First-principles data

Crystal  Space group  Theory  Fermi-level density of states [per eV per atom]
Fe₄AlGe  Pmc2₁  r²SCAN  0.43